With DFT-r2SCAN, we obtain for CdHg4Se2Te3 (space group C2/m) a density of states within about 0.2 eV of the Fermi level of 0.445 states/eV per atom.